At the HSE06 ΔSCF on r²SCAN+rVV10 geometries level, a surface Cu atom (bonded to 2 O, and to Cl of the adsorbate; 0.5 Å below the adsorbate-free surface's top heavy atom) beside reacted Si2Cl6 (split into Cl4Si2 (on Cu and O) and 2 × Cl (on Cu)) on clean (111) surface of Cu2O (coverage 0.81 per nm²) (remark: its lab check passed, but had no case like this; another termination may be more stable; the surface is metastable, as it has a lower form; its calibration, in a metal, may not carry over; other products may be lower; less sure, as electrons probably drifted into a level that the hole pulls down; less sure for a transition metal in a compound) shows an E_B(Cu 2p3/2) (adsorbate-free surface E_vac = 0, calibrated to one experimental line) of 936.88 eV.
According to RPBE ΔSCF on r²SCAN+rVV10 geometries, a surface Cu atom (bonded to 9 Cu, and to Ga of the adsorbate; 0.1 Å below the adsorbate-free surface's top heavy atom) beside intact adsorbed GaF3 on pristine Cu(111) (coverage 1.14 per nm²) (remark: its lab check passed, but had no case like this) has a BE(Cu 2p3/2) relative to the Fermi edge with single-line experimental calibration of 932.99 eV and a XPS chemical shift of Cu 2p3/2 from the substrate component of 0.18 eV.